First-principles data

Task: estimate the r2SCAN ΔSCF result for the rhenium interstitial in diamond cubic silicon (charge +1, atom: Re with 10 Si at 2.43 to 2.74 Å, part of the defect) (remark: such values missed their lab check, which had only other elements; one k-point can split like atoms by about 0.3 eV; the frozen core may make Re's shifts too large).
Answer: Re 4f core-level binding energy shift relative to substitutional Re on the Si site in charge state -1 1.88 eV, initial-state contribution to the Re 4f core-level shift relative to substitutional Re on the Si site in charge state -1 1.90 eV and final-state screening term in ΔE<sub>B</sub>(Re 4f) relative to Re_Si(q = -1) -0.02 eV